Computed values

ordered Hf0.5Zr0.25Ti0.25Se2 [No. 156], neutral vacant Se site (site 8 of 8), 36-atom cell, from the pure elements / PET-MAD-S 1.6+D3(BJ) (machine-learned potential) / E_form: 3.09 eV
NbWMoS6 [P3m1], As substituting for S (site 1 of 6), 1 in 24 / HSE12 / density of states N(E) averaged over approximately EF ± 0.4 eV: 0.186 states/eV per atom
Pt3Rb2S4 [No. 69], neutral interstitial S, 36-atom cell, from the pure elements / PBEsol / E_form: 0.42 eV
infinite-layer CuSrO2, As-for-O substitution, 1 in 16 / r2SCAN (remark: doubtful: the cells may differ in a second way, such as a distortion that only some of them made, so their differences needn't come from the stated change) / mean dopant-site bond length (CN = 2): 2.032 Å
Ni3PtFe3Mn [No. 8] / PBEsol (remark: not the ground state) / density of states N(E) averaged over approximately EF ± 0.4 eV: 1.330 states/eV per atom / electron spin polarization in an energy window around EF: -6.10 % / largest local magnetic moment (spin contribution): 2.541 Bohr magnetons
Au2GeSb [No. 166] / HSE06 / density of states N(E) averaged over approximately EF ± 0.2 eV: 0.365 states/eV per atom / mean Fermi velocity ⟨vF⟩: 11.80 10⁵ m/s
LaYSc2Pt4 [P4/mmm] / r2SCAN / density of states N(E) averaged over approximately EF ± 0.4 eV: 0.606 states/eV per atom
Sn3CuNi3 [No. 8] / MACE-MPA-0 (machine-learned potential) / softest optical mode frequency at q = 0 (negative if unstable): 58.30 1/cm
InAgAu [No. 156], neutral vacant Au site (site 4 of 4), 48-atom cell, from the pure elements / r2SCAN+SOC (remark: doubtful: it includes the strain energy of another functional's geometry) / E_form: 0.35 eV
GaCuNiRh, (110)-oriented film, about 8 Å thick, with Mn for the outermost Cu / PBEsol (remark: doubtful) / density of states N(E) averaged over approximately EF ± 0.2 eV: 0.544 states/eV per atom / electron spin polarization in an energy window around EF: -16.20 %
Y2ScH3I6 [Cm] / HSE06+D3(BJ) / reciprocal of the direction-averaged inverse hole effective mass: 1.155 m0 / G_Hill: 21.63 GPa / Hill Young's modulus EH: 53.23 GPa / highest zone-center phonon frequency of the computed cell: 1050 1/cm / E_mix (ref. ScHI2 and YHI2, both R3m): 7.226 meV per atom / VRH Poisson's ratio: 0.230
Pt3B [No. 17], Al-for-B substitution, 1 in 8 / r2SCAN+SOC / density of states N(E) averaged over approximately EF ± 0.4 eV: 0.477 states/eV per atom